{"formula": "hydroxylated α-Al2O3 (0001) with a bridging OH density of 15.3 nm⁻²", "case": "reaction O-AlMeCl* + N2O → O-AlCl(OMe)* + N2 (oxidant's insertion; following O-H* + AlMe2Cl → O-AlMeCl* + CH4; the grafted Al is bonded to one O and two OH of the surface), 1.37 nm² supercell", "xc": "r²SCAN+rVV10", "length of the new Al-O bond in the product [Å]": 1.78, "length of the new C-O bond in the product [Å]": 1.41}
{"formula": "(101)-oriented alpha-cristobalite SiO2 with a silanol number of 4.9 OH/nm2 (all single silanols)", "case": "reaction O-AlMe(OiPr)* + H2O → O-AlMe(OH)* + iPrOH (co-reactant's ligand exchange; following O-H* + AlMe2(OiPr) → O-AlMe(OiPr)* + CH4; the grafted Al is bonded to one O and one OH of the surface), 1.63 nm² supercell", "xc": "r²SCAN+rVV10", "length of the new Al-O bond in the product [Å]": 1.71, "length of the new H-O bond in the product [Å]": 0.97}
{"formula": "hydroxylated rutile SnO2(110) with 4.7 terminal OH and 4.7 μ-OH per nm²", "case": "reaction O-H* + AlMe3 → O-AlMe2* + CH4 (first ligand exchange), 1.29 nm² surface cell", "xc": "r²SCAN+rVV10", "remark": "other bonds change too; sensitive to the slab's thickness", "length of the new Al-O bond in the product [Å]": 1.84}